First-principles data

orthorhombic ScMg2 (Cmcm) by r2SCAN meta-GGA => main component V_zz of the EFG tensor at Sc -0.80 ×10²¹ V/m², Sc-site field-gradient asymmetry parameter 0.49, magnitude of C_Q(Sc) 4.24 MHz, max. NQR freq. (Sc) 0.885 MHz